Calculations on manganese substituting for germanium in Sc₂GeTe₄ (space group C2/m, No. 12) (at the defect's most favorable μ limit) with r²SCAN+rVV10 with HSE06 band edges (remark: Its formation energy is below zero at every Fermi level, so either the crystal takes up this defect in bulk, or a competing phase that would limit it isn't listed) yield a formation energy at the VBM for charge state 0 of -0.16 eV.
With r²SCAN+rVV10, we obtain for the 189Os Mössbauer effect in C₁₃H₁₁N₃O₂Os (space group P-1, No. 2) an Os quadrupole coupling constant of 7.45 mm/s, a principal component of the electric field gradient at the osmium site of 10.5 ×10²¹ V/m² and a ηQ(Os) of 0.39.